According to LAK, Hf3MoC3N (space group Amm2) (remark: doubtful: it includes the strain energy of another functional's geometry) has a formation energy of -1.00 eV/atom.
At the WC level, half-Heusler BiNiTb shows a largest spin moment on one atom of 5.895 μB.
At the HSE06 hybrid DFT level, Al6MnCa (space group P4/mmm) (remark: doubtful) shows a bulk modulus of 63 GPa.
According to vdW-DF2, Zr3S4Te2 (space group P3m1) (at a pressure of 3 GPa) has a density of states within about 0.2 eV of the Fermi level of 0.259 states/eV per atom.
According to mBEEF, thionyl difluoride (space group P21/c) (at a pressure of 1 GPa) has a computed smallest direct gap of 5.516 eV.
According to r2SCAN meta-GGA, Al7NiRh2Ir4 (space group C2/m) has a density of 10.99 g/cm³, a mean distance to the nearest neighbour of 2.556 Å, a lattice constant a of 12.54 Å, a lattice constant b of 4.227 Å, a lattice constant c of 8.959 Å and a β of the conventional cell of 128.9 °.
At the MACE-MPA-0 (machine-learned potential) level, PbCdNa2O4 (space group P2/m) shows a lowest optical phonon at the zone centre (negative if imaginary) of 60.57 cm⁻¹.
According to DFT-LDA, NiCoFe2Ge8 (space group Immm) has a magnetic moment of 0.08 μB/atom.